Formula, Symmetry, Case, Theory, Calculated band gap [eV], experiment
cubic AlN, F-43m, "(110) facet, 4.6 Å thick film", DFT-PBE, 1.59, "bulk AlN (zincblende, F-43m): band gap = 5.34 eV"